Calculated properties

According to PW91, B2Al2AsPSb2 (R3m) (remark: doubtful: it includes the strain energy of another functional's geometry) has an energy relative to the composition-weighted average of BAlAsSb and BAlPSb in their R3m forms of 2.677 meV atom⁻¹.